Simulation summary

HSE06 gives a near-interfacial (V_O + 2 F) defect in the a-Al$_{2}$O$_{3}$/bixbyite In$_{2}$O$_{3}$(001) heterostructure (7.3 Å from interface 1, on the bixbyite In$_{2}$O$_{3}$ side) (remark: one site in one model; not checked against measurements) a binding energy (positive if bound) relative to 2 separate atoms of interstitial F 7.2 Å into the bixbyite In2O3 (Fermi level at the VBM of bixbyite In2O3) of 4.07 eV and a binding energy (positive if bound) relative to 2 separate atoms of interstitial F 7.2 Å into the bixbyite In2O3 (Fermi level at mid-gap of bixbyite In2O3) of 4.07 eV.